First-principles data

At the r2SCAN level, P on Zn's site in wurtzite ZnO [P63mc] (charge +3, atom: Zn with 4 O at 1.92 to 2.26 Å, 3.3 Å from the defect) shows a ground-state q$_{Bader}$(Zn) of 1.28 e and a defect-induced change in the Bader charge on zinc of 0.01 e.